Task: estimate the HSE06 result for Fr$_2$Tl$_2$IBr$_3$ [Pm].
Answer: mixing energy relative to FrTlBr$_2$ and FrTlI$_2$ in the R$\bar{3}$m structure 4.771 meV per atom